Formula, Symmetry, Functional, Result
K2ZnGeS4, #82, r²SCAN+rVV10, m_e* 0.48 m₀
K3AgF4, #139, r²SCAN shifted to the HSE06 gap, refractive index n (λ → ∞) 1.49; ε_inf 2.21; refractive index n (λ = 589 nm) 1.50; static electronic birefringence 0.012; birefringence Δn at 589 nm 0.014; V_d 61
Ti3TaGa2N2, #156, r²SCAN, volume 13 A^3/atom
MnCoB, #62, r²SCAN, Mn-3d N(E_F) per eV per Mn atom 0.43; Co-3d N(E_F) per eV per Co atom 0.71; B-2p N(E_F) per eV per B atom 0.19
HfNiGa2, #63, r²SCAN, product of resistivity and electron mean free path along the least favourable axis 22.5 ×10⁻¹⁶ Ω m²
ZrIrGa4, Cmcm, r²SCAN, D(E_F) with spin-orbit interaction 0.33 per eV per atom
C14H28Cu2O20, #2, r²SCAN+rVV10, "number of electrons in occupied 2p states per O atom 4.9; oxygen 2p band centre (filled states only, valence band top at zero) -4.26 eV"
Ba2SbO2SBr, #11, r²SCAN+rVV10, m_h* at 20° from [10−1] 1.9 m₀; effective hole mass parallel to b 2.5 m₀; m_h* at 19° from [101] 3.6 m₀
Gd2Ru2Ir3B4, #69, r²SCAN, Gd local moment 7.09 μB; Ru local moment -0.26 μB
HfGaAl, #74, r²SCAN, real dielectric function ε_1(633 nm) 7.3; ε″(633 nm) 33
K4NaNi3F12, Im-3m, r²SCAN+U, shortest Ni–F bond length 1.87 angstrom; shortest Na–F bond length 2.17 angstrom; shortest K–F bond length 2.86 angstrom
Mg2RhAu4, #139, r²SCAN, unscreened plasma frequency 4.77 eV; square root of the mean-square Fermi velocity 7.01 ×10⁵ m/s; product of resistivity and mean free path 16.1 ×10⁻¹⁶ Ω m²; minimum plasma frequency 3.75 eV; largest intraband plasma frequency 5.21 eV; resistivity–mean free path product along the best axis 14.1 ×10⁻¹⁶ Ω m²